First-principles data

SiGe (space group C2), neutral Si vacancy (site 1 of 3), 30-atom cell by DFT-PBEsol => theoretical gap between filled and empty levels 0.000 eV
Zn3STe2 (space group C222), Al substituting for Zn (next to 4 Te), 1 in 12 by DSH => theoretical gap between filled and empty levels 0.000 eV
AlB6N4P3 (space group R3m), point defect Ge_B (site 2 of 6), dopant: Ge, 5.56% by LAK => theoretical gap between filled and empty levels 0.000 eV
SnGeSi (space group I-4m2), point defect C_Ge, dopant: C, 25% by B1WC (remark: doubtful: the run may have ended in a false, metastable or unconverged electronic or spin state) => theoretical gap between filled and empty levels 0.000 eV
ordered Cs2S0.5Se0.5 (space group R-3m), point defect P_S, 1 in every 4 substituted by r2SCAN+D3(BJ) => theoretical gap between filled and empty levels 0.756 eV
Mo2FeCsO8 (space group P-3), point defect Fe_Mo^{0}, supercell size: 36 atoms by DFT-PBEsol (remark: not the ground state) => theoretical gap between filled and empty levels 0.292 eV
MoW2Se2Te4 (space group P-6m2), point defect W_i^{0}, supercell size: 36 atoms by HISS (remark: doubtful: the moment doesn't fit the electron count, so bands are partly filled on this k-mesh) => theoretical gap between filled and empty levels 0.000 eV, net spin moment of the cell 1 μB, largest spin moment on one atom 0.829 μB
Sn2CdPbS4 (space group Pm), point defect Vac_S^{0} (next to 4 Pb and 2 Sn), supercell size: 32 atoms by rVV10 => theoretical gap between filled and empty levels 0.087 eV
AlCoIrTa (space group R3m), point defect Vac_Ir^{0}, supercell size: 32 atoms by DFT-PBEsol (remark: doubtful: the moment doesn't fit the electron count, so bands are partly filled on this k-mesh) => theoretical gap between filled and empty levels 0.000 eV
In3Ga2Sb5 (space group F222), Ge substituting for Sb (site 3 of 3), 1 in 15 by DFT-PBEsol => theoretical gap between filled and empty levels 0.000 eV
tetragonal PbTiO3 (space group P4mm), Ge substituting for O (1-fold site), 1 in 18 by DFT (LDA) => theoretical gap between filled and empty levels 0.034 eV
Al3B2As5 (space group R3m), point defect Vac_B^{0} (site 1 of 2), supercell size: 70 atoms by DFT-HSE06 => theoretical gap between filled and empty levels 0.000 eV
In6NP3As2 (space group Pm) by DFT-HSE06 => theoretical gap between filled and empty levels 0.025 eV
ordered In0.75Al0.25Sb (space group Amm2), point defect Vac_Sb^{0} (next to 2 Al and 2 In), supercell size: 32 atoms by r2SCAN+D3(BJ)-ATM => theoretical gap between filled and empty levels 0.099 eV
ordered In0.875Ga0.125As0.75Sb0.25 (space group Pm), point defect Vac_In^{0} (site 2 of 7), supercell size: 32 atoms by SCAN0 (remark: doubtful: the moment doesn't fit the electron count, so bands are partly filled on this k-mesh) => theoretical gap between filled and empty levels 0.000 eV, net spin moment of the cell 1.5 μB, largest spin moment on one atom 0.244 μB
Sc2In3GaN6 (space group Pm), neutral Sc vacancy (site 1 of 2), 24-atom cell by DFT-PBEsol (remark: doubtful: the moment doesn't fit the electron count, so bands are partly filled on this k-mesh) => theoretical gap between filled and empty levels 0.000 eV